{"compound": "Ga3PtSr", "space_group": "I4mm", "system": "silver incorporated on the platinum sublattice, 1/5 substitution", "method": "SG4", "density of states within about 0.4 eV of the Fermi level [states/eV per atom]": 0.420}